DFT results

crystal	symmetry	case	functional	result
RaPb2TeSe2	P-3m1	-	DFT (r2SCAN)	hydrogenic donor ionization energy E_D 0.6 meV; hydrogenic donor radius 145.3 Å; effective static dielectric constant seen by a point charge 84.3
LiAgSiTe3	Cc, #9	-	r²SCAN+rVV10	mean atomic volume 29.4 A^3/atom
La3Fe2Sb6	P2/c, #13	-	DFT (r2SCAN)	magnetization M 0.00 μB per atom
CaPd2Sn	Fm-3m	-	DFT (r2SCAN)	ρ_calc 8.12 g/cm3; energy above the lowest-energy combination of other phases 64 meV/atom; cohesive energy per atom 4.09 eV/atom; density of states at the Fermi level 0.44 per eV per atom
Lu3TaO7	P21/c, #14	-	DFT (r2SCAN)	ρ_calc 9.72 g/cm3; energy above the lowest-energy combination of other phases 4 meV/atom; cohesive energy per atom 7.39 eV/atom
NiMoN2	P63/mmc	-	DFT (r2SCAN)	ρ_calc 8.05 g/cm3; energy above the lowest-energy combination of other phases 5 meV/atom; cohesive energy per atom 5.29 eV/atom; density of states at the Fermi level 0.07 per eV per atom
Pb3MgSe4	R-3m, #166	-	r²SCAN+rVV10	K_0 57 GPa
La4ScN5	C2/m, #12	-	DFT (r2SCAN)	mean atomic volume 17.3 A^3/atom
Rb2CuNbTe4	C2, #5	neutral copper vacancy	r²SCAN+rVV10	M_tot(with vacancy) − M_tot(pristine) 0.00 μB
AuGe7V16O48	P1, #1	-	r²SCAN+U	mean atomic volume 10.3 A^3/atom
MnCo3NiAl5	R3m	(10-17) surface	DFT (r2SCAN)	surface energy per unit area 2.09 J/m²
Sr3SiO5	Pa-3	-	DFT-PBEsol	G 44 GPa; tensile modulus 115 GPa